Calculated properties

1. MgO (space group Fm-3m), Ga on Mg's site next to Li on Mg's site, charge +1, spin 1/2, about Cs symmetry, nucleus: O with 5 Mg at 2.06 to 2.10 Å and 1 Li at 2.10 Å, 2.98 Å from the atom with the most spin, mean of 2 alike: HSE06 (remark: HSE06, which gave the structure, may spread the hole too far) principal component of A(¹⁷O) with the smallest absolute value 4.59 MHz, principal component of A(¹⁷O) with the second-largest magnitude 4.61 MHz, largest-magnitude principal value of the ¹⁷O hyperfine tensor -22.8 MHz, core-polarization contribution to the ¹⁷O isotropic hyperfine coupling constant 7.60 MHz
2. HfO2 (space group Pca21), Mg on Hf's site next to interstitial H, charge 0, spin 1/2, about C1 symmetry, nucleus: O with 1 Mg at 2.10 Å and 2 Hf at 2.24 to 2.27 Å, with the most spin: HSE06 (remark: this charge is never the stable one; the electron may be partly the host's own) principal component of A(¹⁷O) with the smallest absolute value 78.1 MHz, principal component of A(¹⁷O) with the second-largest magnitude 79.5 MHz, largest-magnitude principal value of the ¹⁷O hyperfine tensor -300 MHz, core-polarization contribution to the ¹⁷O isotropic hyperfine coupling constant 107 MHz
3. c-indium sesquioxide, nearest-neighbor O<sub>i</sub>–Ga<sub>In</sub> pair, charge +1, spin 1/2, on the In site with 6 O at a mean 2.19 Å, about C1 symmetry, nucleus: O with 1 Ga at 1.96 Å and 3 In at 2.18 to 2.29 Å, 2.57 Å from the atom with the most spin: HSE06 principal component of A(¹⁷O) with the smallest absolute value -0.68 MHz, principal component of A(¹⁷O) with the second-largest magnitude -0.79 MHz, largest-magnitude principal value of the ¹⁷O hyperfine tensor -14.6 MHz, core-polarization contribution to the ¹⁷O isotropic hyperfine coupling constant 3.67 MHz
4. HfZrO4 (space group Pc), Co on Hf's site, polar orthorhombic phase, Hf and Zr in alternate (001) planes, charge 0, spin 5/2, about C1 symmetry, nucleus: O with 1 Co at 2.09 Å, 1 Hf at 2.10 Å and 2 Zr at 2.12 to 2.23 Å, 2.09 Å from the atom with the most spin: HSE06 (remark: a lower, rearranged state exists) principal component of A(¹⁷O) with the smallest absolute value -5.67 MHz, principal component of A(¹⁷O) with the second-largest magnitude -6.01 MHz, largest-magnitude principal value of the ¹⁷O hyperfine tensor -18.0 MHz, core-polarization contribution to the ¹⁷O isotropic hyperfine coupling constant 2.94 MHz
5. α-Al2O3 (space group R-3c), Hf on Al's site next to a vacancy of Al, charge +2, spin 2, about C1 symmetry, nucleus: O with 4 Al at 1.87 to 1.98 Å, 4.84 Å from the atom with the most spin: HSE06 (remark: the ground state is unsure) principal component of A(¹⁷O) with the smallest absolute value -1.49 MHz, principal component of A(¹⁷O) with the second-largest magnitude -1.63 MHz, largest-magnitude principal value of the ¹⁷O hyperfine tensor -19.2 MHz, core-polarization contribution to the ¹⁷O isotropic hyperfine coupling constant 4.80 MHz
6. monoclinic ZrO2 (space group P21/c), Ni on Zr's site, charge +1, spin 1/2, about C1 symmetry, nucleus: O with 1 Ni at 1.93 Å and 2 Zr at 2.42 to 2.47 Å, with the most spin: HSE06 (remark: a lower, rearranged state exists) principal component of A(¹⁷O) with the smallest absolute value 65.8 MHz, principal component of A(¹⁷O) with the second-largest magnitude 84.0 MHz, largest-magnitude principal value of the ¹⁷O hyperfine tensor -321 MHz, core-polarization contribution to the ¹⁷O isotropic hyperfine coupling constant 120 MHz
7. rutile TiO2 (space group P42/mnm), Fe on Ti's site, charge -1, spin 5/2, about D2h symmetry, nucleus: O with 3 Ti at 1.95 to 1.98 Å, 4.52 Å from the atom with the most spin, mean of 2 alike: HSE06 principal component of A(¹⁷O) with the smallest absolute value -0.04 MHz, principal component of A(¹⁷O) with the second-largest magnitude -0.08 MHz, largest-magnitude principal value of the ¹⁷O hyperfine tensor -0.58 MHz, core-polarization contribution to the ¹⁷O isotropic hyperfine coupling constant 0.02 MHz
8. quartz (silicon dioxide) (space group P3<sub>2</sub>21), nearest-neighbor K<sub>i</sub>–Ge<sub>Si</sub> pair, charge 0, spin 1/2, about C1 symmetry, nucleus: O with 2 Si at 1.60 to 1.63 Å, 4.32 Å from the atom with the most spin: HSE06 (remark: this charge is never the stable one) principal component of A(¹⁷O) with the smallest absolute value -3.52 MHz, principal component of A(¹⁷O) with the second-largest magnitude -3.63 MHz, largest-magnitude principal value of the ¹⁷O hyperfine tensor -8.89 MHz, core-polarization contribution to the ¹⁷O isotropic hyperfine coupling constant 1.28 MHz
9. HfSiO4 (space group I41/amd), F on O's site next to interstitial H, charge +1, spin 1/2, about C1 symmetry, nucleus: O with 1 Si at 1.60 Å and 2 Hf at 2.20 to 2.24 Å, 2.61 Å from the atom with the most spin: HSE06 (remark: this charge is never the stable one) principal component of A(¹⁷O) with the smallest absolute value -4.15 MHz, principal component of A(¹⁷O) with the second-largest magnitude -4.23 MHz, largest-magnitude principal value of the ¹⁷O hyperfine tensor -15.6 MHz, core-polarization contribution to the ¹⁷O isotropic hyperfine coupling constant 2.74 MHz
10. β-gallia, nearest-neighbor Zn<sub>Ga</sub>–Fe<sub>Ga</sub> pair, charge +2, spin 3, on the Ga site with 4 O at a mean 1.84 Å and the Ga site with 6 O at a mean 2.00 Å, about C1 symmetry, nucleus: O with 2 Ga at 1.91 to 2.05 Å and 1 Zn at 2.00 Å, 4.7 Å from the atom with the most spin: HSE06 (remark: the ground state is unsure) principal component of A(¹⁷O) with the smallest absolute value 7.37 MHz, principal component of A(¹⁷O) with the second-largest magnitude 7.47 MHz, largest-magnitude principal value of the ¹⁷O hyperfine tensor -49.1 MHz, core-polarization contribution to the ¹⁷O isotropic hyperfine coupling constant 16.2 MHz
11. cassiterite (stannic oxide), nearest-neighbor Nb<sub>Sn</sub>–Al<sub>Sn</sub> pair, charge +1, spin 1/2, about Cs symmetry, nucleus: O with 1 Al at 2.03 Å and 2 Sn at 2.22 to 2.25 Å, with the most spin: HSE06 principal component of A(¹⁷O) with the smallest absolute value 74.2 MHz, principal component of A(¹⁷O) with the second-largest magnitude 75.9 MHz, largest-magnitude principal value of the ¹⁷O hyperfine tensor -311 MHz, core-polarization contribution to the ¹⁷O isotropic hyperfine coupling constant 111 MHz
12. ZnO (zinc(II) oxide), Ir<sub>Zn</sub>, charge +2, spin 1/2, about Cs symmetry, nucleus: O with 4 Zn at 1.93 to 1.98 Å, 4.87 Å from the atom with the most spin, mean of 2 alike: HSE06 (remark: sensitive to the k-mesh) principal component of A(¹⁷O) with the smallest absolute value -0.90 MHz, principal component of A(¹⁷O) with the second-largest magnitude -0.93 MHz, largest-magnitude principal value of the ¹⁷O hyperfine tensor -2.37 MHz, core-polarization contribution to the ¹⁷O isotropic hyperfine coupling constant 0.32 MHz
13. cubic Y2O3 (space group Ia-3), Zr on Y's site next to interstitial H, charge -1, spin 1/2, on the Y site with 6 O at a mean 2.28 Å, about C1 symmetry, nucleus: O with 1 Zr at 2.18 Å and 3 Y at 2.25 to 2.30 Å, 2.18 Å from the atom with the most spin: HSE06 principal component of A(¹⁷O) with the smallest absolute value -4.31 MHz, principal component of A(¹⁷O) with the second-largest magnitude -4.49 MHz, largest-magnitude principal value of the ¹⁷O hyperfine tensor -16.0 MHz, core-polarization contribution to the ¹⁷O isotropic hyperfine coupling constant 2.11 MHz